First-principles data

| Compound | Space group | System | Theory | Result |
|---|---|---|---|---|
| Sc4Au4Te7Se | No. 160 | - | PBEsol | atomic volume 26.2 Å³/atom |
| MgHg2S3 | No. 8 | Imm2 atomic arrangement | PBEsol | E − E(Cc ordering) -0.268 meV atom⁻¹ |